Task: estimate the r²SCAN+rVV10 with HSE06 band edges result for AgGaS₂ (110) (I4̄2d) on an AgAlS₂ (110) (I4̄2d) substrate, fit 2 (remark: not checked against measurements).
Answer: valence offset (film less substrate) 0.35 eV and conduction offset (film less substrate) -0.57 eV

Task: estimate the r²SCAN+rVV10 with HSE06 band edges result for LaOS (201) (Cmce) on a SrHCl (001) (P4/nmm) substrate.
Answer: valence offset (film less substrate) 1.85 eV and conduction offset (film less substrate) -0.67 eV